Computed values

| crystal | system | functional | remark | smallest-magnitude principal value of the ⁶⁹Ga hyperfine tensor [MHz] | ⁶⁹Ga principal hyperfine coupling constant (second largest in magnitude) [MHz] | principal value of A(⁶⁹Ga) with the greatest magnitude [MHz] |
|---|---|---|---|---|---|---|
| wurtzite gallium nitride | Rh interstitial, charge +1, spin 1, about C3v symmetry, nucleus: Ga with 4 N at 1.92 to 1.94 Å, 4.12 Å from the atom with the most spin, mean of 3 alike | HSE06 | the isotropic part lacks core polarization | 74.9 | 75.0 | 90.3 |